Simulation summary

Calculations on AlOs2Er2 (space group Immm) with r²SCAN yield a shear modulus of 42 GPa and a Young modulus of 113 GPa.
Calculations on Mn3Co4Al (space group I4/mmm) with r²SCAN yield a net magnetization of 1.50 Bohr magnetons per atom.
Calculations on manganese at the zinc position in Zn2SrO3 (space group Pmn2_1) with r2SCAN, against HSE06's band edges yield a donor CTL below the CB minimum of 1.38 eV and an ionisation energy of the defect's deepest level with respect to the closer band edge of 1.39 eV.
Calculations on Cu2ZrSn (space group P63/mmc) with BEEF-vdW yield a density of 8.00 g/cc, an energy above the convex hull of competing phases of 21 meV atom⁻¹ and a density of states at the Fermi level of 0.24 per eV per atom.